Computed values

PBEsol gives Se substituting for I in RaBiO2I (space group Cmcm) (1 in 8) a calculated widest DOS gap near the Fermi level EF of 2.457 eV and a calculated energy of the lowest unoccupied state relative to the highest occupied state of 0.117 eV. r2SCAN gives the Va_Pd^{0} defect in TaPdZn2 (space group P4/mmm, tetragonal) (32-atom simulation cell, with respect to the elemental phases) a formation enthalpy of 1.43 eV. HSE06 predicts that Sr4MgZn3 (space group I4/mmm, tetragonal) has a calculated bandgap of 0.00 eV. r2SCAN gives the Va_Ta^{0} defect in TiTaCu2Ge4 (space group P4mm, tetragonal) (32 atoms per supercell) a DOS near EF (about ±0.4 eV) of 0.360 states/eV per atom. SG4 predicts that the C_S defect in Y6CuSe3S2 (space group C2/m, monoclinic) (substitution level 1/8) (remark: doubtful: it includes the strain energy of another functional's geometry) has a substitution energy E_sub of 3.25 eV. LDA gives the Sn_Mg defect in hcp Mg (substitution level 1/36) (remark: doubtful: it includes the strain energy of another functional's geometry) a substitution energy E_sub of -0.28 eV. MACE-MPA-0 (machine-learned potential) predicts that Cu5NiSb2 (space group I4/mmm, tetragonal) has a shear modulus (VRH average) of 27.99 GPa, an E_Hill of 77.38 GPa, a maximum phonon frequency at Γ (simulation cell) of 178.7 1/cm, an E_mix (ref. Ni3Sb and Cu3Sb, both Pm-3m) of 8.387 meV/atom, a Poisson's ratio (Voigt–Reuss–Hill average) of 0.382 and an aggregate compressional wave velocity VP of 4.065 km/s. PBEsol gives the In_Ga defect in GaAl2Sb3 (space group P2, monoclinic) (substitution level 1/4) a substitution energy E_sub of 0.14 eV.